* Mo2 Re1 S8 W1 (P3m1): PBE+D3(BJ) electronic density of states near the Fermi level (within about 0.4 eV) 0.257 states/eV per atom, DOS spin polarization near E$_F$ 7.70 %, largest local spin magnetic moment μ$_{spin}$ 0.174 μ_B
* TaNb$_5$N$_6$ (#12), (001) plane strained biaxially by +2%: PBEsol electronic density of states near the Fermi level (within about 0.4 eV) 0.404 states/eV per atom, mean biaxial stress (tension positive) 11.51 GPa